DFT results

We ran LAK on r2SCAN geometries on an O atom (neighbours Ga at 1.97 Å (which has 5 O), In at 2.14 Å (4 O), In at 2.24 Å (6 O), In at 2.42 Å (5 O); 4.18 Å from the defect) at an O vacancy holding one H (charge 0; as H on metal; the missing O was bonded to 2 In, 1 Ga and 1 Zn; nearest metals In at 1.6 Å, Ga at 2.3 Å, Zn at 2.3 Å, In at 2.4 Å and Ga at 3.4 Å) in a-InGaZnO$_{4}$ cooled at a rate of 3 × 10¹² K/s (remark: a learned potential made the glass; it may ionize in a larger cell; this form is never the stable one in HSE06) and found that its atomic s spin population ρ$_{s}$ in the PAW sphere is 0.004 electrons and its p-orbital spin population in the atom's PAW sphere is 0.045 electrons.

When SrNi$_{2}$Ge (P6$_{3}$/mmc) (averaged over orientations, single crystal with fully diffuse surfaces) is calculated with r2SCAN + a Boltzmann size-effect model (remark: not checked against measurements; its bulk resistivity comes from a calculation that missed its lab check), the thin-film resistivity at 295 K and 5 nm thickness is 83.9 uOhm cm, the thin-film resistivity at 295 K and 10 nm thickness is 60.2 uOhm cm, the thin-film resistivity at 295 K and 20 nm thickness is 47.7 uOhm cm and the thin-film resistivity at 295 K and 50 nm thickness is 40.4 uOhm cm.